Calculated properties

Within r2SCAN molecular dynamics, one impact of a neutral 25 eV Ar atom on Si(111) with a monolayer of Cl in on-top sites (one per top-layer Si) (normal incidence aimed 1.72 Å from Cl and 1.72 Å from Si, the first 2.1 Å above the top and the second at the top, slab at 0 K, host's highest atom as depth zero with negative values above it) (remark: one trajectory, not a mean) is found to have a total kinetic energy of the slab atoms after 1.2 fs of 0.00 eV, a total kinetic energy of the slab atoms after 7.1 fs of 0.00 eV, a total kinetic energy of the slab atoms after 13 fs of 0.00 eV, a total kinetic energy of the slab atoms after 19.1 fs of 0.12 eV, a total kinetic energy of the slab atoms after 25.7 fs of 1.22 eV and a total kinetic energy of the slab atoms after 32.9 fs of 3.88 eV.